Calculated properties

Li2YScS4 in P2/m, No. 10; SevenNet-0 (machine-learned potential); E_f -1.8 eV per atom
SrMg6Zn4 in P-6m2, No. 187; OFR2; E_f -0.1 eV per atom
Ga2STe2 in R-3m, No. 166; rev-vdW-DF2; E_f -0.2 eV per atom
Hf2Zr2O in P4/mmm, No. 123; PBEsol; E_f -1.2 eV per atom
Al2B2NAs3 in Amm2; optB88-vdW; E_f 0.0 eV per atom
TiMo2Ni in R-3m, No. 166; r²SCAN-L (remark: doubtful: it includes the strain energy of another functional's geometry); E_f 0.2 eV per atom
NiAgIn4 in P4/mmm, No. 123; r²SCAN; E_f -0.1 eV per atom
Ir3Te4 in R-3m, No. 166; LDA (remark: doubtful: it includes the strain energy of another functional's geometry); E_f 0.1 eV per atom
TiWCo5NiAl4 in Pmmm, No. 47; PBEsol; E_f -0.4 eV per atom
Cr8Ni in I4/mmm, No. 139; HSE06 (remark: doubtful: it includes the strain energy of another functional's geometry); E_f 1.1 eV per atom
SnGe3Te4 in R-3m, No. 166; PBEsol; E_f -0.1 eV per atom
stannite Cu2HgGeS4; r²SCAN+D3(BJ)-ATM+SOC; E_f -0.4 eV per atom
Ti2V2Cu3 in P3m1, No. 156; PBEsol; E_f 0.0 eV per atom
Ag2B2SSe3 in P1, No. 1, ordered P1 structure with 50% unlike-atom pairs; PET-OMat-S (machine-learned potential); E_f -0.1 eV per atom
Ag6Sn in R-3m; PET-OMat-S (machine-learned potential); E_f 0.0 eV per atom
C27H20OSe2 in P-1, No. 2; LDA (remark: doubtful: it includes the strain energy of another functional's geometry); E_f 0.0 eV per atom